formula, method, shortest Mo_ads–Mo_surf distance [Å], "shortest N-Mo distance (adsorbate N, surface Mo) [Å]", maximum C-C bond length within the adsorbate [Å], Mo–N bond length in the adsorbate [Å], C–N bond length in the adsorbate [Å]
adsorbed Mo((CH3)3CN) on Mo(111), rev-vdW-DF2, 2.40, 2.09, 1.54, 2.07, 1.48